Simulation summary

gaseous PdCl2(tmeda), name: dichloro(tetramethylethylenediamine)palladium / ωB97X-D3(BJ) / zero-point energy: 6.331 eV
gaseous SeH(hmds)⁻, doublet, anion of: (bis(trimethylsilyl)amido)hydridoselenium / ωB97X-D3(BJ) / zero-point energy: 6.380 eV
gaseous VEt3(OH)⁻, triplet, anion of: triethyl(hydroxo)vanadium / ωB97X-D3(BJ) / zero-point energy: 5.489 eV
gaseous Co(iPr-amd)2⁺, triplet, cation of: bis(N,N'-diisopropylacetamidinato)cobalt / ωB97X-D3(BJ) / zero-point energy: 13.465 eV
gaseous ScCp2Br, name: bromobis(cyclopentadienyl)scandium / ωB97X-D3(BJ) / zero-point energy: 4.666 eV
gaseous WCl5(py), name: pentachloro(pyridine)tungsten / ωB97X-D3(BJ) / zero-point energy: 2.705 eV
gaseous Te(OiPr)2⁻, doublet, anion of: diisopropoxotellurium / ωB97X-D3(BJ) / zero-point energy: 5.283 eV
gaseous CoCp(C2Me2)(CO)⁻, doublet, rearranged, anion of: (2-butyne)(carbonyl)(cyclopentadienyl)cobalt / ωB97X-D3(BJ) / zero-point energy: 4.863 eV